First-principles data

| Crystal | Symmetry | Functional | Remark | Calculated E_gap [eV] |
|---|---|---|---|---|
| copper indium iron sulfide Cu3In2FeS6 | C2, monoclinic | HSE06 | not the ground state; doubtful | 0.9 |